Relaxed structures from a DFT study of the reaction N-AlMeCl* + H → N-AlMe* + HCl (ligand's removal by a hydrogen atom; following N-H* + AlMe2Cl → N-AlMeCl* + CH4; the grafted Al is bonded to one N and one NH2 of the surface) on AlN(10-10), with one NH2 on each top Al and one H on each top N

They can include metastable forms, forms that only their symmetry keeps from distorting, and reference structures, such as a clean host or a free molecule. Many lattices were held, and may come from another functional. Learned potentials proposed many of the starting structures, and made any amorphous part.

A slab (49 Al, 1 C, 1 Cl, 39 H and 60 N atoms, net moment 1 μB), relaxed in r2SCAN+rVV10 with the first 72 atoms held:
150
Lattice="10.556 0 0 -4.6852 8.7729 0 0 0 32.5" pbc="T T F"
H 1.182 0.505 6
H 3.92 1.971 6
H 6.657 3.428 6
H -1.161 4.895 6
H 1.577 6.352 6
H 4.315 7.818 6
H 2.739 0.37 6.476
H 5.476 1.83 6.475
H 8.215 3.294 6.476
H 0.396 4.754 6.476
H 3.135 6.218 6.476
H 5.872 7.679 6.476
N 1.778 0.233 6.77
N 4.515 1.695 6.77
N 7.253 3.156 6.77
N -0.566 4.62 6.77
N 2.173 6.081 6.771
N 4.91 7.544 6.77
H 8.093 1.277 7.665
H 0.274 2.738 7.665
H 3.012 4.201 7.665
H 5.75 5.662 7.665
H -2.068 7.125 7.665
H 0.67 8.586 7.665
Al 1.391 0.721 8.49
Al 4.128 2.183 8.49
Al 6.866 3.645 8.49
Al -0.952 5.107 8.49
Al 1.786 6.569 8.49
Al 4.524 8.031 8.49
N 8.298 0.921 8.608
N 0.48 2.384 8.607
N 3.218 3.846 8.607
N 5.956 5.308 8.607
N -1.863 6.77 8.607
N 0.875 8.232 8.607
N 3.023 0.95 9.423
N 5.761 2.412 9.423
N -2.057 3.875 9.423
N 0.681 5.337 9.423
N 3.418 6.799 9.423
N -4.4 8.261 9.423
Al 6.633 0.752 9.457
Al 9.371 2.214 9.457
Al 1.553 3.676 9.457
Al 4.29 5.138 9.457
Al 7.028 6.6 9.457
Al -0.79 8.062 9.457
Al 0.003 0.001 11.213
N 6.924 0.212 11.232
Al 2.741 1.463 11.213
N -0.894 1.674 11.232
Al 5.479 2.925 11.213
N 1.844 3.136 11.232
Al -2.339 4.387 11.213
N 4.581 4.598 11.232
Al 0.398 5.849 11.213
N -3.237 6.06 11.232
Al 3.136 7.311 11.213
N -0.499 7.522 11.232
Al 5.278 0.001 12.131
N 1.648 0.214 12.116
Al 8.016 1.463 12.131
N 4.386 1.676 12.116
Al 0.198 2.925 12.131
N 7.124 3.138 12.116
Al 2.936 4.387 12.131
N -0.694 4.6 12.116
Al 5.673 5.849 12.131
N 2.043 6.062 12.116
Al -2.145 7.311 12.131
N 4.781 7.524 12.116
Al 1.374 0.735 13.908
N 8.29 0.943 13.917
Al 4.107 2.194 13.906
N 0.475 2.404 13.921
Al 6.845 3.653 13.907
N 3.21 3.865 13.923
Al -0.97 5.123 13.902
N 5.948 5.324 13.922
Al 1.77 6.578 13.903
N -1.869 6.796 13.919
Al 4.507 8.046 13.898
N 0.87 8.251 13.919
Al 6.645 0.73 14.816
N 3.02 0.95 14.82
Al 9.381 2.192 14.815
N 5.749 2.402 14.812
Al 1.562 3.654 14.821
N -2.058 3.869 14.794
Al 4.305 5.111 14.823
N 0.675 5.33 14.803
Al 7.038 6.582 14.811
N 3.427 6.791 14.788
Al -0.776 8.044 14.821
N -4.405 8.258 14.804
Al 10.538 0.026 16.575
N 6.927 0.21 16.601
Al 2.744 1.488 16.601
N 9.642 1.667 16.605
Al 5.467 2.925 16.595
N 1.832 3.132 16.625
Al -2.346 4.424 16.559
N 4.565 4.573 16.63
Al 0.417 5.895 16.581
N 7.308 6.064 16.596
Al 3.126 7.332 16.554
N -0.513 7.528 16.61
N 1.65 0.213 17.426
N 7.142 3.144 17.392
N -0.676 4.603 17.42
N 2.062 6.108 17.424
N 4.802 7.494 17.425
Al 7.992 1.462 17.539
N 4.419 1.617 17.49
Al 0.17 2.9 17.534
Al 2.892 4.428 17.482
Al 5.686 5.802 17.547
Al -2.163 7.297 17.516
Al 0.639 8.697 17.552
H 6.977 3.496 18.345
H 1.517 0.493 18.403
H -0.852 4.92 18.381
H 4.637 7.797 18.39
H 4.261 1.929 18.46
N 7.861 1.121 19.306
N 0.357 2.543 19.319
N 5.923 5.194 19.25
Al 2.09 6.344 19.33
N -1.976 6.874 19.292
N 0.791 7.838 19.261
N 2.597 4.406 19.366
H 1.893 3.661 19.547
H -0.157 7.46 19.461
H 5.398 4.4 19.611
H -2.419 6.016 19.614
H 0.209 1.605 19.68
H 8.088 0.27 19.799
H 8.007 1.883 19.958
H -0.149 3.147 19.962
H 3.335 4.242 20.049
H 6.069 5.819 20.034
H -2.195 7.58 19.994
H 1.012 8.497 20.01
H 4.354 7.388 20.387
C 3.381 6.985 20.698
H 3.635 6.133 21.344
H 2.927 7.739 21.355
Cl 0.206 5.44 21.492
H 1.093 4.703 22.11

A slab (49 Al, 1 C, 1 Cl, 39 H and 60 N atoms, net moment 1 μB), relaxed in r2SCAN+rVV10 with the first 72 atoms held:
150
Lattice="10.556 0 0 -4.6852 8.7729 0 0 0 32.5" pbc="T T F"
H 1.182 0.505 6
H 3.92 1.971 6
H 6.657 3.428 6
H -1.161 4.895 6
H 1.577 6.352 6
H 4.315 7.818 6
H 2.739 0.37 6.476
H 5.476 1.83 6.475
H 8.215 3.294 6.476
H 0.396 4.754 6.476
H 3.135 6.218 6.476
H 5.872 7.679 6.476
N 1.778 0.233 6.77
N 4.515 1.695 6.77
N 7.253 3.156 6.77
N -0.566 4.62 6.77
N 2.173 6.081 6.771
N 4.91 7.544 6.77
H 8.093 1.277 7.665
H 0.274 2.738 7.665
H 3.012 4.201 7.665
H 5.75 5.662 7.665
H -2.068 7.125 7.665
H 0.67 8.586 7.665
Al 1.391 0.721 8.49
Al 4.128 2.183 8.49
Al 6.866 3.645 8.49
Al -0.952 5.107 8.49
Al 1.786 6.569 8.49
Al 4.524 8.031 8.49
N 8.298 0.921 8.608
N 0.48 2.384 8.607
N 3.218 3.846 8.607
N 5.956 5.308 8.607
N -1.863 6.77 8.607
N 0.875 8.232 8.607
N 3.023 0.95 9.423
N 5.761 2.412 9.423
N -2.057 3.875 9.423
N 0.681 5.337 9.423
N 3.418 6.799 9.423
N -4.4 8.261 9.423
Al 6.633 0.752 9.457
Al 9.371 2.214 9.457
Al 1.553 3.676 9.457
Al 4.29 5.138 9.457
Al 7.028 6.6 9.457
Al -0.79 8.062 9.457
Al 0.003 0.001 11.213
N 6.924 0.212 11.232
Al 2.741 1.463 11.213
N -0.894 1.674 11.232
Al 5.479 2.925 11.213
N 1.844 3.136 11.232
Al -2.339 4.387 11.213
N 4.581 4.598 11.232
Al 0.398 5.849 11.213
N -3.237 6.06 11.232
Al 3.136 7.311 11.213
N -0.499 7.522 11.232
Al 5.278 0.001 12.131
N 1.648 0.214 12.116
Al 8.016 1.463 12.131
N 4.386 1.676 12.116
Al 0.198 2.925 12.131
N 7.124 3.138 12.116
Al 2.936 4.387 12.131
N -0.694 4.6 12.116
Al 5.673 5.849 12.131
N 2.043 6.062 12.116
Al -2.145 7.311 12.131
N 4.781 7.524 12.116
Al 1.373 0.731 13.906
N 8.292 0.943 13.916
Al 4.109 2.193 13.904
N 0.475 2.403 13.918
Al 6.848 3.655 13.908
N 3.214 3.867 13.917
Al -0.969 5.121 13.908
N 5.954 5.328 13.918
Al 1.766 6.578 13.909
N -1.866 6.793 13.916
Al 4.5 8.042 13.904
N 0.871 8.252 13.92
Al 6.65 0.727 14.818
N 3.024 0.942 14.804
Al 9.382 2.193 14.816
N 5.752 2.401 14.807
Al 1.563 3.657 14.811
N -2.06 3.871 14.803
Al 4.307 5.12 14.812
N 0.673 5.331 14.813
Al -3.509 6.579 14.818
N 3.413 6.792 14.807
Al -0.773 8.035 14.821
N 6.147 8.25 14.796
Al 10.533 0.021 16.565
N 6.929 0.21 16.606
Al 2.733 1.48 16.579
N 9.644 1.668 16.6
Al 5.469 2.939 16.583
N 1.846 3.134 16.598
Al -2.341 4.417 16.579
N 4.585 4.594 16.6
Al 0.418 5.875 16.608
N -3.225 6.069 16.608
Al 3.099 7.309 16.595
N -0.504 7.515 16.61
N 1.638 0.209 17.396
N 7.135 3.135 17.409
N -0.674 4.574 17.434
N 4.788 7.495 17.42
Al 8.003 1.461 17.536
N 4.409 1.63 17.458
Al 0.208 2.88 17.528
Al 2.921 4.411 17.454
Al 5.699 5.818 17.53
N 2.045 6.069 17.493
Al -2.146 7.326 17.541
Al 0.625 8.71 17.526
H 1.475 0.605 18.336
H 6.903 3.491 18.35
H 4.231 1.954 18.414
H -0.795 4.834 18.42
H 4.648 7.783 18.392
N 0.489 2.26 19.226
N 6.036 5.257 19.238
N 8.047 1.139 19.321
N 3.01 4.262 19.296
N -1.965 7.146 19.334
N 0.951 8.05 19.254
Al 2.014 6.284 19.433
H -0.26 1.633 19.518
H 6.939 5.605 19.561
H 2.45 3.543 19.744
H 3.926 4.235 19.733
H 0.04 7.918 19.706
H 8.25 0.288 19.825
H 1.464 8.755 19.785
H -1.449 6.472 19.885
H -2.591 7.65 19.95
H 8.124 1.912 19.97
H 0.558 2.945 19.974
H 5.39 5.471 19.988
H 4.371 7.29 20.387
Cl 0.403 5.302 20.632
C 3.391 6.93 20.724
H 3.609 6.091 21.397
H 2.973 7.716 21.366
H -1.103 8.54 24.904

A slab (49 Al, 1 C, 1 Cl, 38 H and 60 N atoms), relaxed in r2SCAN+rVV10 with the first 72 atoms held:
149
Lattice="10.556 0 0 -4.6852 8.7729 0 0 0 32.5" pbc="T T F"
H 1.182 0.505 6
H 3.92 1.971 6
H 6.657 3.428 6
H -1.161 4.895 6
H 1.577 6.352 6
H 4.315 7.818 6
H 2.739 0.37 6.476
H 5.476 1.83 6.475
H 8.215 3.294 6.476
H 0.396 4.754 6.476
H 3.135 6.218 6.476
H 5.872 7.679 6.476
N 1.778 0.233 6.77
N 4.515 1.695 6.77
N 7.253 3.156 6.77
N -0.566 4.62 6.77
N 2.173 6.081 6.771
N 4.91 7.544 6.77
H 8.093 1.277 7.665
H 0.274 2.738 7.665
H 3.012 4.201 7.665
H 5.75 5.662 7.665
H -2.068 7.125 7.665
H 0.67 8.586 7.665
Al 1.391 0.721 8.49
Al 4.128 2.183 8.49
Al 6.866 3.645 8.49
Al -0.952 5.107 8.49
Al 1.786 6.569 8.49
Al 4.524 8.031 8.49
N 8.298 0.921 8.608
N 0.48 2.384 8.607
N 3.218 3.846 8.607
N 5.956 5.308 8.607
N -1.863 6.77 8.607
N 0.875 8.232 8.607
N 3.023 0.95 9.423
N 5.761 2.412 9.423
N -2.057 3.875 9.423
N 0.681 5.337 9.423
N 3.418 6.799 9.423
N -4.4 8.261 9.423
Al 6.633 0.752 9.457
Al 9.371 2.214 9.457
Al 1.553 3.676 9.457
Al 4.29 5.138 9.457
Al 7.028 6.6 9.457
Al -0.79 8.062 9.457
Al 0.003 0.001 11.213
N 6.924 0.212 11.232
Al 2.741 1.463 11.213
N -0.894 1.674 11.232
Al 5.479 2.925 11.213
N 1.844 3.136 11.232
Al -2.339 4.387 11.213
N 4.581 4.598 11.232
Al 0.398 5.849 11.213
N -3.237 6.06 11.232
Al 3.136 7.311 11.213
N -0.499 7.522 11.232
Al 5.278 0.001 12.131
N 1.648 0.214 12.116
Al 8.016 1.463 12.131
N 4.386 1.676 12.116
Al 0.198 2.925 12.131
N 7.124 3.138 12.116
Al 2.936 4.387 12.131
N -0.694 4.6 12.116
Al 5.673 5.849 12.131
N 2.043 6.062 12.116
Al -2.145 7.311 12.131
N 4.781 7.524 12.116
Al 1.372 0.731 13.907
N 8.292 0.943 13.916
Al 4.109 2.193 13.904
N 0.475 2.404 13.918
Al 6.847 3.655 13.908
N 3.213 3.868 13.917
Al -0.969 5.121 13.908
N 5.954 5.328 13.918
Al 1.765 6.578 13.909
N -1.867 6.793 13.916
Al 4.5 8.042 13.904
N 0.871 8.252 13.92
Al 6.65 0.727 14.818
N 3.024 0.943 14.805
Al 9.382 2.194 14.816
N 5.752 2.401 14.807
Al 1.563 3.658 14.811
N -2.06 3.871 14.803
Al 4.307 5.12 14.812
N 0.673 5.331 14.813
Al -3.51 6.58 14.818
N 3.413 6.792 14.807
Al -0.773 8.035 14.821
N 6.147 8.251 14.796
Al 10.533 0.022 16.565
N 6.929 0.211 16.606
Al 2.733 1.481 16.579
N 9.644 1.669 16.601
Al 5.469 2.939 16.583
N 1.846 3.134 16.598
Al -2.341 4.418 16.579
N 4.585 4.595 16.6
Al 0.417 5.875 16.609
N -3.225 6.07 16.608
Al 3.098 7.31 16.594
N -0.504 7.515 16.61
N 1.638 0.21 17.396
N 7.135 3.136 17.408
N -0.674 4.574 17.434
N 4.787 7.495 17.42
Al 8.003 1.462 17.537
N 4.409 1.631 17.458
Al 0.207 2.881 17.528
Al 2.921 4.412 17.454
Al 5.699 5.818 17.529
N 2.044 6.07 17.493
Al -2.147 7.327 17.541
Al 0.625 8.71 17.526
H 1.475 0.606 18.336
H 6.902 3.492 18.349
H 4.232 1.955 18.414
H -0.795 4.834 18.42
H 4.647 7.781 18.392
N 0.49 2.261 19.227
N 6.036 5.257 19.238
N 8.045 1.144 19.322
N 3.011 4.265 19.296
N -1.967 7.143 19.333
N 0.952 8.051 19.255
Al 2.014 6.284 19.432
H -0.259 1.635 19.52
H 6.938 5.607 19.56
H 2.451 3.546 19.746
H 3.927 4.238 19.732
H 0.044 7.921 19.71
H 8.26 0.299 19.83
H 1.469 8.757 19.782
H -1.445 6.469 19.88
H 8.114 1.921 19.968
H 0.56 2.946 19.973
H 5.39 5.472 19.988
H -2.586 7.649 19.954
H 4.372 7.292 20.381
Cl 0.404 5.303 20.632
C 3.392 6.933 20.72
H 3.612 6.097 21.397
H 2.975 7.722 21.36

A slab (49 Al, 1 C, 38 H and 60 N atoms, net moment 1 μB), relaxed in r2SCAN+rVV10 with the first 72 atoms held:
148
Lattice="10.556 0 0 -4.6852 8.7729 0 0 0 32.5" pbc="T T F"
H 1.182 0.505 6
H 3.92 1.971 6
H 6.657 3.428 6
H -1.161 4.895 6
H 1.577 6.352 6
H 4.315 7.818 6
H 2.739 0.37 6.476
H 5.476 1.83 6.475
H 8.215 3.294 6.476
H 0.396 4.754 6.476
H 3.135 6.218 6.476
H 5.872 7.679 6.476
N 1.778 0.233 6.77
N 4.515 1.695 6.77
N 7.253 3.156 6.77
N -0.566 4.62 6.77
N 2.173 6.081 6.771
N 4.91 7.544 6.77
H 8.093 1.277 7.665
H 0.274 2.738 7.665
H 3.012 4.201 7.665
H 5.75 5.662 7.665
H -2.068 7.125 7.665
H 0.67 8.586 7.665
Al 1.391 0.721 8.49
Al 4.128 2.183 8.49
Al 6.866 3.645 8.49
Al -0.952 5.107 8.49
Al 1.786 6.569 8.49
Al 4.524 8.031 8.49
N 8.298 0.921 8.608
N 0.48 2.384 8.607
N 3.218 3.846 8.607
N 5.956 5.308 8.607
N -1.863 6.77 8.607
N 0.875 8.232 8.607
N 3.023 0.95 9.423
N 5.761 2.412 9.423
N -2.057 3.875 9.423
N 0.681 5.337 9.423
N 3.418 6.799 9.423
N -4.4 8.261 9.423
Al 6.633 0.752 9.457
Al 9.371 2.214 9.457
Al 1.553 3.676 9.457
Al 4.29 5.138 9.457
Al 7.028 6.6 9.457
Al -0.79 8.062 9.457
Al 0.003 0.001 11.213
N 6.924 0.212 11.232
Al 2.741 1.463 11.213
N -0.894 1.674 11.232
Al 5.479 2.925 11.213
N 1.844 3.136 11.232
Al -2.339 4.387 11.213
N 4.581 4.598 11.232
Al 0.398 5.849 11.213
N -3.237 6.06 11.232
Al 3.136 7.311 11.213
N -0.499 7.522 11.232
Al 5.278 0.001 12.131
N 1.648 0.214 12.116
Al 8.016 1.463 12.131
N 4.386 1.676 12.116
Al 0.198 2.925 12.131
N 7.124 3.138 12.116
Al 2.936 4.387 12.131
N -0.694 4.6 12.116
Al 5.673 5.849 12.131
N 2.043 6.062 12.116
Al -2.145 7.311 12.131
N 4.781 7.524 12.116
Al 1.368 0.731 13.903
N 8.295 0.943 13.916
Al 4.108 2.193 13.902
N 0.475 2.406 13.921
Al 6.847 3.658 13.904
N 3.214 3.868 13.919
Al -0.968 5.12 13.908
N 5.951 5.331 13.921
Al 1.766 6.579 13.91
N -1.867 6.79 13.916
Al 4.499 8.041 13.907
N 0.872 8.253 13.919
Al 6.654 0.729 14.814
N 3.018 0.939 14.794
Al 9.383 2.195 14.818
N 5.756 2.403 14.796
Al 1.566 3.659 14.819
N -2.061 3.871 14.802
Al 4.303 5.122 14.819
N 0.676 5.333 14.815
Al -3.511 6.581 14.819
N 3.409 6.794 14.815
Al -0.775 8.034 14.814
N 6.145 8.251 14.798
Al 10.541 0.024 16.569
N 6.933 0.207 16.607
Al 2.722 1.488 16.565
N 9.645 1.671 16.607
Al 5.459 2.952 16.564
N 1.842 3.146 16.607
Al -2.348 4.416 16.575
N 4.581 4.609 16.607
Al 0.426 5.86 16.611
N -3.223 6.072 16.609
Al 3.103 7.301 16.607
N -0.491 7.507 16.603
N 1.653 0.195 17.395
N 4.397 1.647 17.401
N 7.124 3.133 17.404
N -0.682 4.566 17.428
N 4.79 7.505 17.429
Al 8.005 1.467 17.534
Al 0.213 2.884 17.533
Al 2.942 4.383 17.535
Al 5.7 5.826 17.53
N 2.05 6.06 17.538
Al -2.129 7.319 17.539
Al 0.595 8.765 17.47
H 1.433 0.606 18.321
H 4.157 2.026 18.333
H 6.892 3.506 18.339
H -0.792 4.841 18.411
H 4.665 7.789 18.403
N 0.505 2.24 19.211
N 3.354 3.746 19.206
N 6.082 5.296 19.241
N 8.03 1.179 19.339
N -1.864 7.079 19.326
N 0.89 8.249 19.253
Al 1.718 6.49 19.387
H 4.287 3.957 19.547
H 6.992 5.631 19.551
H 6.211 0.169 19.671
H -0.01 8.244 19.737
H -0.298 1.991 19.774
H 1.241 2.58 19.812
H -1.223 6.444 19.792
H 8.477 0.438 19.863
H 7.963 1.985 19.95
H 2.725 3.844 19.993
H 5.436 5.473 20.001
H -2.499 7.465 20.013
H 4.139 7.156 20.274
C 3.197 6.767 20.687
H 3.462 5.858 21.236
H 2.859 7.496 21.435

A slab (49 Al, 1 C, 38 H and 60 N atoms, net moment 1 μB), relaxed in r2SCAN+rVV10 with the first 72 atoms held:
148
Lattice="10.556 0 0 -4.6852 8.7729 0 0 0 32.5" pbc="T T F"
H 1.182 0.505 6
H 3.92 1.971 6
H 6.657 3.428 6
H -1.161 4.895 6
H 1.577 6.352 6
H 4.315 7.818 6
H 2.739 0.37 6.476
H 5.476 1.83 6.475
H 8.215 3.294 6.476
H 0.396 4.754 6.476
H 3.135 6.218 6.476
H 5.872 7.679 6.476
N 1.778 0.233 6.77
N 4.515 1.695 6.77
N 7.253 3.156 6.77
N -0.566 4.62 6.77
N 2.173 6.081 6.771
N 4.91 7.544 6.77
H 8.093 1.277 7.665
H 0.274 2.738 7.665
H 3.012 4.201 7.665
H 5.75 5.662 7.665
H -2.068 7.125 7.665
H 0.67 8.586 7.665
Al 1.391 0.721 8.49
Al 4.128 2.183 8.49
Al 6.866 3.645 8.49
Al -0.952 5.107 8.49
Al 1.786 6.569 8.49
Al 4.524 8.031 8.49
N 8.298 0.921 8.608
N 0.48 2.384 8.607
N 3.218 3.846 8.607
N 5.956 5.308 8.607
N -1.863 6.77 8.607
N 0.875 8.232 8.607
N 3.023 0.95 9.423
N 5.761 2.412 9.423
N -2.057 3.875 9.423
N 0.681 5.337 9.423
N 3.418 6.799 9.423
N -4.4 8.261 9.423
Al 6.633 0.752 9.457
Al 9.371 2.214 9.457
Al 1.553 3.676 9.457
Al 4.29 5.138 9.457
Al 7.028 6.6 9.457
Al -0.79 8.062 9.457
Al 0.003 0.001 11.213
N 6.924 0.212 11.232
Al 2.741 1.463 11.213
N -0.894 1.674 11.232
Al 5.479 2.925 11.213
N 1.844 3.136 11.232
Al -2.339 4.387 11.213
N 4.581 4.598 11.232
Al 0.398 5.849 11.213
N -3.237 6.06 11.232
Al 3.136 7.311 11.213
N -0.499 7.522 11.232
Al 5.278 0.001 12.131
N 1.648 0.214 12.116
Al 8.016 1.463 12.131
N 4.386 1.676 12.116
Al 0.198 2.925 12.131
N 7.124 3.138 12.116
Al 2.936 4.387 12.131
N -0.694 4.6 12.116
Al 5.673 5.849 12.131
N 2.043 6.062 12.116
Al -2.145 7.311 12.131
N 4.781 7.524 12.116
Al 1.371 0.732 13.907
N 8.293 0.944 13.917
Al 4.107 2.193 13.905
N 0.474 2.403 13.918
Al 6.846 3.655 13.906
N 3.213 3.867 13.918
Al -0.971 5.121 13.906
N 5.952 5.329 13.92
Al 1.767 6.58 13.907
N -1.868 6.792 13.917
Al 4.503 8.044 13.905
N 0.871 8.253 13.92
Al 6.65 0.729 14.817
N 3.019 0.942 14.809
Al 9.383 2.193 14.82
N 5.751 2.402 14.806
Al 1.562 3.657 14.811
N -2.063 3.869 14.801
Al 4.305 5.121 14.813
N 0.674 5.332 14.804
Al -3.511 6.581 14.819
N 3.415 6.795 14.804
Al -0.776 8.036 14.818
N -4.406 8.254 14.804
Al 10.54 0.021 16.577
N 6.929 0.213 16.606
Al 2.728 1.48 16.584
N 9.65 1.668 16.61
Al 5.469 2.941 16.583
N 1.839 3.13 16.598
Al -2.35 4.417 16.575
N 4.581 4.594 16.605
Al 0.422 5.879 16.595
N -3.232 6.071 16.61
Al 3.102 7.313 16.592
N -0.505 7.518 16.606
N 1.645 0.2 17.432
N 7.136 3.129 17.413
N -0.679 4.583 17.407
N 4.788 7.498 17.424
Al 8.007 1.457 17.542
N 4.404 1.637 17.451
Al 0.2 2.9 17.525
Al 2.916 4.409 17.461
Al 5.692 5.818 17.531
N 2.051 6.071 17.468
Al -2.135 7.306 17.549
Al 0.619 8.721 17.515
H 6.899 3.501 18.348
H 1.487 0.58 18.376
H 4.235 1.965 18.406
H -0.786 4.857 18.391
H 4.65 7.787 18.395
N 6.035 5.25 19.233
N 8.063 1.112 19.326
N 0.448 2.39 19.269
N 2.901 4.159 19.293
N -1.897 7.007 19.327
N 0.903 8.087 19.256
Al 1.836 6.232 19.409
H -0.276 1.752 19.594
H 2.378 3.352 19.626
H 6.934 5.585 19.575
H -0.001 8.023 19.727
H 8.296 0.267 19.828
H 3.747 4.221 19.848
H -1.226 6.388 19.775
H 1.489 8.754 19.763
H 8.084 1.881 19.984
H 0.484 3.136 19.961
H 5.377 5.382 19.99
H -2.509 7.393 20.036
H 4.215 7.124 20.311
C 3.239 6.818 20.719
H 2.891 7.646 21.349
H 3.463 5.993 21.407
